Within LDA, Mg2AgAlSe4 [I-42m] (+2.4% biaxial strain in the (001) plane) is found to have a volume per atom of 24.5 Å^3/atom. Within PET-OMAD-S (machine-learned potential), Na2ZnSiS4 [I-4] is found to have a ΔEf of -0.97 eV per atom. cubic perovskite RbTaO3 was studied in r2SCAN, where its computed VBM–CBM gap equals 2.52 eV. Within HSE06, rhombohedral Sc2Si3Ge [R-3m, rhombohedral] is found to have a lowest optical-branch frequency at the BZ center (negative for an imaginary mode) of 74.00 cm^-1.